{"formula": "CH4 on a-HfO2 with 6.7 F per nm²", "case": "molecular adsorbate, areal density 0.84 nm⁻²", "xc": "ωB97M-V//r2SCAN+rVV10", "remark": "not checked against measurements; one small patch, and a learned potential made the glass; the surface is metastable, as it has a lower form", "E_ad (negative values indicate attraction to the surface) [eV]": -0.32}
{"formula": "DMA on clean Co(0001)", "case": "molecular adsorbate, areal density 1.19 nm⁻²", "xc": "rev-vdW-DF2", "remark": "the same calculation in r2SCAN+rVV10 missed its lab check", "E_ad (negative values indicate attraction to the surface) [eV]": -1.10}
{"formula": "N-(trimethylsilyl)dimethylamine on clean Ni(111)", "case": "molecular adsorbate, areal density 1.20 nm⁻²", "xc": "r2SCAN+rVV10", "remark": "this method missed its lab check", "E_ad (negative values indicate attraction to the surface) [eV]": -1.18}
{"formula": "pyrrole adsorbed on bare monoclinic WO3(001)", "case": "molecular adsorbate, areal density 0.92 nm⁻²", "xc": "rev-vdW-DF2//r2SCAN+rVV10", "E_ad (negative values indicate attraction to the surface) [eV]": -0.75}
{"formula": "benzene adsorbed on diamond(100)-(2×1), with one H on each dimer atom", "case": "molecular adsorbate, areal density 0.99 nm⁻²", "xc": "rev-vdW-DF2//r2SCAN+rVV10", "remark": "not checked against measurements", "E_ad (negative values indicate attraction to the surface) [eV]": -0.35}
{"formula": "CoCp(CO)2 adsorbed on Si(100)-(2×1), with one NH2 and one H on each dimer, and every NH2 on the same side of the row", "case": "molecular adsorbate, areal density 0.85 nm⁻²", "xc": "r2SCAN+rVV10", "remark": "not checked against measurements", "E_ad (negative values indicate attraction to the surface) [eV]": -0.59}
{"formula": "H2Se adsorbed on bare CoSi2(111), ending in a Si-Co-Si trilayer", "case": "coverage 0.91 per nm², intact", "xc": "RPBE", "remark": "not checked against measurements; at best metastable, as a reacted form is lower in r2SCAN+rVV10", "E_ad (negative values indicate attraction to the surface) [eV]": -0.25}
{"formula": "SiH3/cubic TaN(100) adsorption system (bare surface, distorted)", "case": "molecular adsorbate, areal density 0.65 nm⁻²", "xc": "vdW-DF2", "remark": "the same calculation in r2SCAN+rVV10 missed its lab check; the thin slab distorts; the surface is metastable, as it has a lower form; at best metastable, as a reacted form is lower in r2SCAN+rVV10", "E_ad (negative values indicate attraction to the surface) [eV]": -2.45}
{"formula": "BCl3 adsorbed on β-Si3N4(0001) with 6.0 NH2 and 6.0 NH per nm²", "case": "coverage 0.67 per nm², intact", "xc": "RPA+rSE@PBEsol//r2SCAN+rVV10", "remark": "not checked against measurements", "E_ad (negative values indicate attraction to the surface) [eV]": -1.59}
{"formula": "CF3COOH adsorbate on a hydroxylated TiO2(001) anatase surface with a terminal OH coverage of 4.7 per nm²", "case": "molecular adsorbate, areal density 0.78 nm⁻²", "xc": "rev-vdW-DF2//r2SCAN+rVV10", "remark": "not checked against measurements; the real surface's reconstruction is left out", "E_ad (negative values indicate attraction to the surface) [eV]": -0.83}
{"formula": "MoO2I on Mo(321)", "xc": "RPBE//rev-vdW-DF2", "remark": "the same calculation in rev-vdW-DF2 missed its lab check; some starts fell apart, so it may be short-lived", "adsorption energy, with more negative values meaning stronger binding [eV]": -4.94, "formation energy referenced to solid Mo and gas-phase HI, H2O and H2 [eV]": -3.68}
{"formula": "BCl3 adsorbate on a fluorinated wurtzite-type ZnO(10-10) slab, 11.9 F atoms/nm²", "case": "molecular adsorbate, areal density 0.75 nm⁻²", "xc": "HSE06-D3//r2SCAN+rVV10", "remark": "not checked against measurements; the surface is metastable, as it has a lower form; at best metastable, as a reacted form is lower in r2SCAN+rVV10; a bond of the surface opens", "E_ad (negative values indicate attraction to the surface) [eV]": -1.05}
{"formula": "AlMe3 adsorbed on α-quartz SiO2(0001) with 9.7 F per nm²", "case": "molecular adsorbate, areal density 0.70 nm⁻²", "xc": "ωB97M-V//r2SCAN+rVV10", "remark": "not checked against measurements; counts from the monomer, though the vapour can be largely dimers; at best metastable, as a reacted form is lower in r2SCAN+rVV10", "E_ad (negative values indicate attraction to the surface) [eV]": -0.45}
{"formula": "atomic I adsorbed on Al/Ni-terminated NiAl(110) precovered with 3.2 I per nm²", "case": "simulation cell of 0.94 nm² in the surface plane", "xc": "rev-vdW-DF2", "remark": "this method missed its lab check on clean surfaces", "adsorption energy, with more negative values meaning stronger binding [eV]": -2.81, "coverage-induced change in adsorption energy from the clean surface (positive if weaker) [eV]": -0.07}
{"formula": "SiH4 adsorbed on bare 4H-SiC(11-20)", "case": "coverage 0.93 per nm², intact", "xc": "RPA+rSE@PBEsol//r2SCAN+rVV10", "remark": "not checked against measurements; at best metastable, as a reacted form is lower in r2SCAN+rVV10", "E_ad (negative values indicate attraction to the surface) [eV]": -0.54}
{"formula": "EtOH adsorbed on Si0.5Ge0.5(100)-(2×1), with one Cl on each dimer atom", "case": "molecular adsorbate, areal density 0.82 nm⁻²", "xc": "HSE06-D3//r2SCAN+rVV10", "remark": "not checked against measurements; one random arrangement of the alloy", "E_ad (negative values indicate attraction to the surface) [eV]": -0.31}